DFT results

Zn2SiO4 (I-42d), neutral H interstitial, 28-atom cell
functional: DFT (r2SCAN)
remark: doubtful
net spin magnetic moment per cell: 0.002 μB
largest atomic spin magnetic moment: 0.000 μB

cubic perovskite MgKF$_3$, copper-for-magnesium substitution, 1/8 substitution
functional: PBEsol+U+D3
net spin magnetic moment per cell: 1 μB
largest atomic spin magnetic moment: 0.749 μB

Ga$_3$InTe$_2$Se$_2$ (P3m1), mercury-for-gallium substitution (next to 1 Ga and 3 Se), 1/12 substitution
functional: PBE+D3
remark: doubtful
net spin magnetic moment per cell: 0.000 μB
largest atomic spin magnetic moment: 0.000 μB

Hg$_3$CdMgS$_5$ (Imm2), silver-for-mercury substitution (site 3 of 3), x_Ag = 16.7%
functional: hybrid DFT (HSE06)
remark: doubtful
net spin magnetic moment per cell: 0.000 μB
largest atomic spin magnetic moment: 0.000 μB

Mg$_2$GeSiO$_6$ (R3), copper-for-magnesium substitution (site 2 of 2), 1/8 substitution
functional: PBEsol+D3(BJ)
net spin magnetic moment per cell: 1 μB
largest atomic spin magnetic moment: 0.631 μB

AlGaN$_2$ (C222), mercury-for-aluminum substitution, in-plane biaxial strain of -1.5%, (110) orientation (pseudocubic {100}), 1-in-8 substitution
functional: PBE+D3(BJ)
remark: doubtful: the moment doesn't fit the electron count, so bands are partly filled on this k-mesh
net spin magnetic moment per cell: 0.829 μB
largest atomic spin magnetic moment: 0.081 μB

FeBiO$_2$S (P4mm), neutral bismuth-on-iron antisite defect, 30 atoms per supercell
functional: DFT-LDA
net spin magnetic moment per cell: 5 μB
largest atomic spin magnetic moment: 3.808 μB

Al$_2$Ga$_2$InAs$_5$ (R3m), germanium-for-arsenic substitution (next to 4 Al), x_Ge = 20%
functional: DFT (PBEsol)
remark: doubtful
net spin magnetic moment per cell: 0.192 μB
largest atomic spin magnetic moment: 0.032 μB